Calculated properties

With r²SCAN, we obtain for V$_{2}$O$_{5}$ (space group Fdd2) a mode-averaged longitudinal polar-optical phonon energy of 99 meV.